formula	symmetry	system	method	remark	result	experiment
eta-AuSn4	Ccce, orthorhombic	neutral tin monovacancy	r²SCAN	-	net moment change per monovacancy (ΔM_vac) 0.00 μB	-
Ti3Ir2AlB4	P63/mmc	-	r²SCAN	-	bulk modulus K 238 GPa	-
K2Sn3O7	Pnma, orthorhombic	-	r²SCAN	-	formation enthalpy -1.89 eV atom⁻¹	-
B-tantalum pentoxide	C2/c, monoclinic	-	r²SCAN	-	electronic contribution to the dielectric constant from r2SCAN 5.13	Ta2O5 (phase not stated): electronic permittivity 4.8
InTh3Te2	Cmcm, orthorhombic	-	HSE	-	calculated bandgap energy 0.00 eV	-
ZrTi2O6 (113)	P1, triclinic	-	r²SCAN	-	E_surf 1.18 J/m2	-
silicon ditelluride	P4_2/nmc, tetragonal	-	HSE06+D3	-	calculated minimum vertical gap between the valence and conduction bands 0.77 eV; calculated density 5.28 g/cm^3	SiTe2 (phase not stated): density 4.39 g/cm³
Y2NiSn6 (041)	Cmmm, orthorhombic	without spin polarization	r²SCAN	-	E_surf 0.86 J/m2	-
Ba2NdN2	Immm	-	r2SCAN+rVV10	4f moments left out; the magnetic order is undecided	magnetic moment 0.16 Bohr magnetons per atom	-
Tl2OsO5	P21/c	-	r²SCAN	-	calculated density 8.08 g/cm^3; cohesive energy of the solid 4.29 eV atom⁻¹	-
silicon mononitride	P-3m1, trigonal	-	r²SCAN	-	calculated density 2.77 g/cm^3; cohesive energy of the solid 5.53 eV atom⁻¹	SiN (phase not stated): density 3.17 g/cm³ (silicocyanogen, (Si2N2)x)
Nb11VSi11B	Imm2, orthorhombic	-	r²SCAN	-	calculated density 6.49 g/cm^3; signed distance to the hull of all other phases (positive above) 86 meV/atom; cohesive energy of the solid 6.11 eV atom⁻¹; D(EF) 0.51 per eV per atom	-
Mo2Ga2C	P63/mmc	(0001) surface	r²SCAN	-	E_surf 1.85 J/m2	-
As2S9	R32, rhombohedral	gap: G0W0	G0W0@r2SCAN	-	calculated Eg^dir (G0W0, no excitonic effects) 4.03 eV	-
TiTaN	P2_1/m, monoclinic	-	r²SCAN	-	formation enthalpy -1.26 eV atom⁻¹	-
Li12Ag12Cu10Se3I32 (0001)	P3, trigonal	-	r2SCAN+rVV10	-	E_surf 0.27 J/m2	-